{"compound": "(010) Cu2GeTe3 surface", "space_group": "Imm2", "system": "12.6 Å slab", "method": "GAM", "work function Φ [eV]": 4.45}
{"compound": "Mn3GeSn2", "space_group": "P6/mmm", "system": "Mg substituting for Sn, 1 in 12", "method": "PBEsol", "N(E) within ~0.4 eV of E_F [states/eV per atom]": 0.803, "electron spin polarization in an energy window around E_F [%]": 2.42, "highest spin magnetic moment among all atomic sites [Bohr magnetons]": 2.342}
{"compound": "ordered BaIn0.5Ga1.5", "space_group": "Fmmm", "system": "point defect V_Ga⁰ (site 2 of 2), cell size N_atoms = 24", "method": "r2SCAN+D3(BJ)", "N(E) within ~0.4 eV of E_F [states/eV per atom]": 0.560}
{"compound": "La2Au3Cu", "space_group": "Pmm2", "system": "neutral La-on-Au antisite (next to 3 Au), 24-atom cell", "method": "optB88-vdW", "N(E) within ~0.4 eV of E_F [states/eV per atom]": 0.758}
{"compound": "Cs2NaTiBr6", "system": "(110) film, about 8 Å thick", "method": "HSE06", "magnetic moment [μ_B/atom]": 0.10}
{"compound": "In4P3As", "space_group": "R3m", "method": "HSE06", "unit-cell parameter a [Å]": 4.208, "lattice parameter c [Å]": 41.26, "crystallographic density D_x [g/cm³]": 4.937, "mean nearest-neighbour (NN) spacing [Å]": 2.565, "minimum nearest-neighbour distance [Å]": 2.555}
{"compound": "SbSeCl", "space_group": "P3m1", "method": "rVV10", "calculated E_g [eV]": 0.75}
{"compound": "AlInSc4N6", "space_group": "P3m1", "system": "point defect Cd_In, 1/4 substitution", "method": "r2SCAN", "ΔE_sub [eV]": 1.85}